Calculated properties

## a-In–Ga–Zn–O with cation ratio In:Ga:Zn = 2:1:3, Zn atom (bonded to 4 O; 2.84 Å from the defect) at interstitial H (charge -1; as H on metal; nearest metals Zn at 1.7 Å, In at 1.8 Å, Zn at 2.7 Å, Zn at 2.8 Å and Zn at 3.0 Å)
LAK on r2SCAN geometries results
remark: such values missed their lab check; a learned potential made the glass; usually not the lowest form at this charge; includes a lasting rearrangement of the glass
quadrupole coupling C_Q of ⁶⁷Zn: 24.9 MHz

## amorphous In-Zn oxide (In:Zn = 1:5), Zn atom (neighbours O at 1.87, 1.92, 1.99 and 2.43 Å; nearest metal Zn at 2.60 Å; 2.4 Å from the defect) at interstitial H (charge +1; as a hydroxyl; nearest metals Zn at 2.4 Å, Zn at 2.4 Å, Zn at 2.5 Å, In at 2.7 Å and Zn at 2.7 Å)
HSE06 on r2SCAN geometries results
remark: such values missed their lab check; a learned potential made the glass
quadrupole coupling C_Q of ⁶⁷Zn: 45.2 MHz
field-gradient asymmetry η: 0.32

## amorphous ternary oxide containing gallium and zinc in a mole ratio of 1 to 5, Zn atom (bonded to 3 O and 1 H; to 4 O without the defect; 1.72 Å from the defect) at interstitial H (charge -1; as H on metal; nearest metals Zn at 1.6 Å, Zn at 1.7 Å, Zn at 3.1 Å, Zn at 3.5 Å and Ga at 3.5 Å)
LAK on r2SCAN geometries results
remark: such values missed their lab check; a learned potential made the glass; usually not the lowest form at this charge; includes a lasting rearrangement of the glass
quadrupole coupling C_Q of ⁶⁷Zn: 25.7 MHz

## a-In–Ga–Zn–O with cation ratio In:Ga:Zn = 1:3:6, Zn atom (bonded to 5 O; 3.64 Å from the defect) at an O vacancy holding one H (charge -1; as H on metal; the missing O was bonded to 4 Zn; nearest metals Zn at 1.6 Å, Zn at 1.8 Å, Zn at 1.8 Å, Zn at 2.3 Å and Zn at 3.1 Å)
r²SCAN results
remark: such values missed their lab check; a learned potential made the glass; metals trap two of the electrons, and in HSE06 such forms are almost never as stable as charge +1
quadrupole coupling C_Q of ⁶⁷Zn: -18.0 MHz
field-gradient asymmetry η: 0.68

## amorphous Ga-Zn oxide (Ga:Zn = 1:2), Zn atom (bonded to 3 O; to 4 O without the defect; 3.75 Å from the defect) at an O vacancy holding two H (charge 0; as two H on metals; the missing O was bonded to 1 Ga and 3 Zn; nearest metals Zn at 2.0 Å, Ga at 2.2 Å, Zn at 2.3 Å, Zn at 2.3 Å and Ga at 3.3 Å)
HSE06 on r2SCAN geometries results
remark: such values missed their lab check; a learned potential made the glass
quadrupole coupling C_Q of ⁶⁷Zn: 55.8 MHz

## low-density non-crystalline InGaZnO4 (mass density 5.53 g/cm³), Zn atom (bonded to 2 O; to 3 O without the defect; 1.39 Å from the defect) at an O vacancy with one H 3.2 Å away (charge -1; as H on metal; the missing O was bonded to 3 In and 1 Ga; the metals nearest to the vacant site are Zn at 1.4 Å, In at 1.8 Å, In at 2.3 Å, Ga at 3.0 Å and Ga at 3.5 Å)
LAK on r2SCAN geometries results
remark: such values missed their lab check; a learned potential made the glass; metals trap two of the electrons, and in HSE06 such forms are almost never as stable as charge +1; includes a lasting rearrangement of the glass
quadrupole coupling C_Q of ⁶⁷Zn: 31.1 MHz

## a-In–Ga–Zn–O with cation ratio In:Ga:Zn = 3:2:1, Zn atom (bonded to 5 O at 1.96 to 2.27 Å), defect-free, quenched sample 3
HSE06 on r2SCAN geometries results
remark: such values missed their lab check; a learned potential made the glass
quadrupole coupling C_Q of ⁶⁷Zn: -19.9 MHz

## amorphous In-Zn oxide (In:Zn = 2:1), Zn atom (bonded to 5 O at 1.97 to 2.14 Å), defect-free, quenched sample 3
HSE06 on r2SCAN geometries results
remark: such values missed their lab check; a learned potential made the glass
quadrupole coupling C_Q of ⁶⁷Zn: 10.2 MHz

## amorphous ternary oxide containing gallium and zinc in a mole ratio of 1 to 1, Zn atom (neighbours O at 1.95, 1.99 and 2.04 Å; H at 1.64 Å; nearest metal Zn at 2.84 Å; 1.64 Å from the defect) at interstitial H (charge -1; as H on metal; nearest metals Zn at 1.6 Å, Ga at 1.8 Å, Zn at 2.4 Å, Ga at 3.0 Å and Zn at 3.1 Å)
LAK on r2SCAN geometries results
remark: such values missed their lab check; a learned potential made the glass; usually not the lowest form at this charge
quadrupole coupling C_Q of ⁶⁷Zn: 17.2 MHz
field-gradient asymmetry η: 0.28

## a-In–Ga–Zn–O with cation ratio In:Ga:Zn = 2:1:2, Zn atom (bonded to 3 O; to 4 O without the defect; 1.99 Å from the defect) at an O vacancy (charge 0; the missing O was bonded to 1 In, 1 Ga and 1 Zn; nearest metals Ga at 1.6 Å, In at 1.6 Å, Zn at 2.0 Å, In at 3.3 Å and Zn at 3.4 Å)
r²SCAN results
remark: such values missed their lab check; a learned potential made the glass
quadrupole coupling C_Q of ⁶⁷Zn: 27.2 MHz
field-gradient asymmetry η: 0.81

## a-In–Ga–Zn–O with cation ratio In:Ga:Zn = 1:4:1, Zn atom (bonded to 4 O and 1 H; to 5 O without the defect; 1.76 Å from the defect) at an O vacancy holding one H (charge +1; as H on metal; the missing O was bonded to 1 In, 2 Ga and 1 Zn; nearest metals Ga at 1.8 Å, Zn at 2.1 Å, Ga at 2.3 Å, In at 2.4 Å and Ga at 3.5 Å)
HSE06 on r2SCAN geometries results
remark: such values missed their lab check; a learned potential made the glass
quadrupole coupling C_Q of ⁶⁷Zn: 21.6 MHz

## amorphous ternary oxide containing gallium and zinc in a mole ratio of 2 to 1, Zn atom (bonded to 4 O; 3.85 Å from the defect) at an O vacancy with one H 3.0 Å away (charge -1; as H on metal; the missing O was bonded to 2 Ga and 2 Zn; the metals nearest to the vacant site are Ga at 1.1 Å, Ga at 1.7 Å, Zn at 2.5 Å, Ga at 3.2 Å and Zn at 3.4 Å)
LAK on r2SCAN geometries results
remark: such values missed their lab check; a learned potential made the glass; metals trap two of the electrons; includes a lasting rearrangement of the glass
quadrupole coupling C_Q of ⁶⁷Zn: 38.3 MHz

## amorphous ternary oxide containing indium and zinc in a mole ratio of 1 to 3, Zn atom (bonded to 4 O; 3.61 Å from the defect) at interstitial H (charge -1; as a hydroxyl; nearest metals Zn at 2.3 Å, Zn at 2.4 Å, Zn at 2.4 Å, In at 2.7 Å and Zn at 2.8 Å)
r²SCAN results
remark: such values missed their lab check; a learned potential made the glass; it may ionize in a larger cell; metals trap two of the electrons, and in HSE06 such forms are almost never as stable as charge +1; includes a lasting rearrangement of the glass
quadrupole coupling C_Q of ⁶⁷Zn: -16.5 MHz
field-gradient asymmetry η: 0.72

## amorphous ternary oxide containing indium and zinc in a mole ratio of 1 to 2, Zn atom (bonded to 4 O; 2.88 Å from the defect) at interstitial H (charge +1; as a hydroxyl; nearest metals Zn at 2.4 Å, Zn at 2.4 Å, Zn at 2.5 Å, Zn at 2.6 Å and In at 2.6 Å)
LAK on r2SCAN geometries results
remark: such values missed their lab check; a learned potential made the glass
quadrupole coupling C_Q of ⁶⁷Zn: 27.0 MHz

## a-In–Ga–Zn–O with cation ratio In:Ga:Zn = 1:1:2, Zn atom (bonded to 4 O; 3.72 Å from the defect) at an O vacancy (charge +2; the missing O was bonded to 1 Ga and 3 Zn; nearest metals Zn at 2.2 Å, Zn at 2.3 Å, Zn at 2.3 Å, Ga at 2.7 Å and Zn at 3.2 Å)
r²SCAN results
remark: such values missed their lab check; a learned potential made the glass
quadrupole coupling C_Q of ⁶⁷Zn: 12.3 MHz
field-gradient asymmetry η: 0.69

## amorphous In-Ga-Zn oxide (In:Ga:Zn = 5:1:3), Zn atom (bonded to 4 O; 2.27 Å from the defect) at an O vacancy holding two H (charge +2; as one H on metal and a hydroxyl; the missing O was bonded to 2 In, 1 Ga and 1 Zn; nearest metals In at 2.2 Å, Zn at 2.2 Å, In at 2.3 Å, Ga at 2.3 Å and In at 3.4 Å)
r²SCAN results
remark: such values missed their lab check; a learned potential made the glass
quadrupole coupling C_Q of ⁶⁷Zn: -22.0 MHz
field-gradient asymmetry η: 0.57

## a-In–Ga–Zn–O with cation ratio In:Ga:Zn = 2:1:1, Zn atom (bonded to 4 O; 3.11 Å from the defect) at an O vacancy with one H 2.6 Å away (charge -1; as H on metal; the missing O was bonded to 2 In and 2 Zn; the metals nearest to the vacant site are Zn at 1.6 Å, In at 1.9 Å, In at 2.1 Å, Zn at 2.5 Å and Zn at 3.5 Å)
r²SCAN results
remark: such values missed their lab check; a learned potential made the glass; metals trap two of the electrons, and in HSE06 such forms are almost never as stable as charge +1
quadrupole coupling C_Q of ⁶⁷Zn: -18.1 MHz
field-gradient asymmetry η: 0.70

## a-In–Ga–Zn–O with cation ratio In:Ga:Zn = 1:1:4, Zn atom (bonded to 4 O; 2.78 Å from the defect) at interstitial H (charge -1; as a hydroxyl; nearest metals Zn at 2.5 Å, Zn at 2.7 Å, Zn at 2.8 Å, Zn at 2.8 Å and Ga at 3.0 Å)
r²SCAN results
remark: such values missed their lab check; a learned potential made the glass; metals trap two of the electrons, and in HSE06 such forms are almost never as stable as charge +1; the sign means little, as η is near 1
quadrupole coupling C_Q of ⁶⁷Zn: -20.4 MHz
field-gradient asymmetry η: 0.95

## a-In–Ga–Zn–O with cation ratio In:Ga:Zn = 1:2:1, Zn atom (bonded to 4 O; 3.84 Å from the defect) at an O vacancy holding one H (charge +1; as H on metal; the missing O was bonded to 1 In and 2 Ga; nearest metals Ga at 1.6 Å, Ga at 2.8 Å, In at 2.8 Å, In at 2.9 Å and Zn at 3.2 Å)
LAK on r2SCAN geometries results
remark: such values missed their lab check; a learned potential made the glass; the sign means little, as η is near 1
quadrupole coupling C_Q of ⁶⁷Zn: -14.8 MHz

## a-In–Ga–Zn–O with cation ratio In:Ga:Zn = 5:1:6, Zn atom (bonded to 3 O; to 4 O without the defect; 3.77 Å from the defect) at interstitial H (charge -1; as a hydroxyl; nearest metals Zn at 2.3 Å, In at 2.5 Å, Ga at 2.8 Å, In at 3.0 Å and Zn at 3.2 Å)
r²SCAN results
remark: such values missed their lab check; a learned potential made the glass; it may ionize in a larger cell; metals trap two of the electrons, and in HSE06 such forms are almost never as stable as charge +1; includes a lasting rearrangement of the glass
quadrupole coupling C_Q of ⁶⁷Zn: 15.3 MHz
field-gradient asymmetry η: 0.41